Simulation summary

Compound & Space group & System & Method & Remark & Result \\
\hline
hexagonal WC & P-6m2 & gold impurity atoms dissolved, rich limits set by the pure elements or spontaneous vacancies, ignoring other compounds & RPBE on r2SCAN geometries & the same calculation in r2SCAN missed its lab check & equilibrium activation energy of diffusion by W vacancies, from its most stable site (W-rich) 9.02 eV; equilibrium activation energy of diffusion by W vacancies, from its most stable site (C-rich) 8.61 eV \\
dissociation of adsorbed NiCl into adsorbed Ni and Cl on Al-terminated Ni2Al3(10-11) & - & - & optB88-vdW//rev-vdW-DF2 & this method puts whole depositions too far uphill & reaction energy (each species adsorbed separately) 0.11 eV \\
free-standing ZrO2 slab (parent phase: tetragonal P42/nmc, orientation: (001), cation layers: 4) & - & indexed on a 3.6 × 3.6 × 5.2 Å cell, with 2 H2O taken up on each face per 26 Å² cell & HSE06 on r2SCAN+rVV10 geometries & not checked against measurements; it may have no barrier to the lower form; sensitive to the arrangement of H; only metastable; the k-mesh can miss a band edge & ionisation energy (mean of both faces) 5.99 eV; electron affinity (mean of both faces) 0.64 eV \\
cubic GaP & - & (Zn_Ga–H_i) defect complex, charge -1, spin 1/2, about Cs symmetry, nucleus: Ga with 4 P at 2.36 Å, 3.89 Å from the atom with the most spin & r2SCAN on HSE06 geometries & this charge is never the stable one; the isotropic part lacks core polarization; in a test radical the isotropic part was over 25% off the all-electron value & isotropic ⁶⁹Ga hyperfine coupling a 93.1 MHz; axial ⁶⁹Ga hyperfine coupling b (A∥ = a + 2b) 4.46 MHz \\
dissociation of adsorbed SiH3Cl into SiH3* and Cl* on Si-terminated Mo3Si(110) bearing 3.7 PF3 per nm² & - & 1.35 nm² cell & r2SCAN+rVV10//rev-vdW-DF2 & not checked against measurements; the layer rearranges into a higher form than its reference, and a lower one may exist & reaction energy (each species adsorbed separately) 0.02 eV \\
amorphous In-Ga mixed oxide with a molar In-to-Ga ratio of 1:1 & - & O atom (neighbours In at 2.03 Å (which has 5 O), In at 2.09 Å (6 O), In at 2.12 Å (5 O)), defect-free, quenched sample 5, 1 eV broadening, energy scale calibrated to ZnO's measured peak & r2SCAN with a full core hole & not checked against measurements; a learned potential made the glass & peak cross-section of the O K-edge absorption (1st of 5 peaks) 0.92 Mb; peak cross-section of the O K-edge absorption (2nd of 5 peaks) 0.76 Mb; peak cross-section of the O K-edge absorption (3rd of 5 peaks) 0.59 Mb; peak cross-section of the O K-edge absorption (4th of 5 peaks) 0.37 Mb; peak cross-section of the O K-edge absorption (5th of 5 peaks) 0.41 Mb \\
h-BN & P63/mmc & vacancy of N, net spin 1 μB at charge 0 and 0 μB at charge -1 & r²SCAN & such energies were too low in their lab check & vertical emission energy if radiative (electron capture at charge 0) 0.45 eV; vertical photoionization energy (electron release from charge -1) 1.79 eV; vertical emission energy if radiative (hole capture at charge -1) 3.00 eV; vertical photoionization energy (hole release from charge 0) 4.33 eV \\
an extra O atom in amorphous Ta50N32O18 & - & mean over cells, most stable site half filled in equilibrium with ideal triplet O2 gas & r²SCAN & not checked against measurements; the glass itself settled at a site, which makes this unsure; a most stable site has a host atom moved to another place, and a lower one may have been missed; a learned potential made the glass & log10 of the gas pressure in bar (25 °C) -135.9; log10 of the gas pressure in bar (100 °C) -106.6; log10 of the gas pressure in bar (400 °C) -54.8 \\
surface reaction CH2C_ads → CH2_ads + C_ads at the Al/Ru-terminated (110) surface of RuAl & - & - & r2SCAN+rVV10//rev-vdW-DF2 & the same calculation in rev-vdW-DF2 missed its lab check; the slab's lower magnetic state isn't used & activation barrier from the adsorbed reactant 1.66 eV \\
reaction SiHCl3* → SiCl3* + H* on Ru/Si-terminated CsCl-type RuSi(110) with 2.1 trimethylenemethane (tmm) per nm² preadsorbed & - & 0.97 nm² cell, tmm: trimethylenemethane & harmonic transition-state theory on optB88-vdW//rev-vdW-DF2 & the same calculation in rev-vdW-DF2 missed its lab check on clean surfaces' barriers; it may split as it lands; a lower path may have been missed; may be too fast, as any rise to the separated fragments isn't counted & log10 of the forward rate constant in s⁻¹ (200 °C) 10.4; log10 of the forward rate constant in s⁻¹ (300 °C) 10.6; log10 of the forward rate constant in s⁻¹ (400 °C) 10.8 \\
WO2(OH)-OWO2OH cluster model of WO3 at the fourth transition state of its aqueous W-O bond cleavage by H3PO4 & - & 4 further explicit waters, etchant at 1 mol/L, a path on which the metal first binds the new group; at this point: W-O breaks & B3LYP-D4/C-PCM & - & W-O distance (bond to the leaving group) 3.040 Å; magnitude of the imaginary frequency 51 cm-1 \\
F/a-HfO2 at 6.7 F atoms nm⁻² & - & C atom (bonded to 3 H and C) of intact adsorbed EtOH, coverage 0.84 per nm² & PBEsol ΔSCF on r2SCAN+rVV10 geometries & not checked against measurements; one small patch, and a learned potential made the glass; the surface is metastable, as it has a lower form; a bond of the surface opens & core-level C 1s binding-energy shift (relative to C bonded to 3 H and C in gaseous EtOH) 0.04 eV \\